Calculations on NbPtAl2 (P4/mmm) (-1.5% uniaxial strain along [001]) with r2SCAN (remark: without LO-TO splitting) yield a highest phonon wavenumber at q = 0 (without LO–TO splitting) of 343 cm⁻¹.

Calculations on CsAcTeSe (R3m) (-1% strain applied along the [11-20] axis) with PBEsol (remark: without LO-TO splitting) yield a highest phonon wavenumber at q = 0 (without LO–TO splitting) of 131 cm⁻¹.

With HSE06, we obtain for LiCuGa2Se4 (lithium copper gallium selenide) (I-42m) (-0.5% strain applied along the [100] axis) a lattice parameter c of 11.74 Å, a volumetric mass density of 4.852 g/cc, a ⟨d_NN⟩ of 2.440 Å, a minimum distance from Li to its nearest neighbors of 2.482 Å, a longest Li–neighbour distance in the first coordination sphere of 2.482 Å and a mean lateral strain ε_lat of 0.190 %.

Calculations on cubic Cs2AgBiCl6 with mBJ yield an electron effective mass of 0.49 mₑ.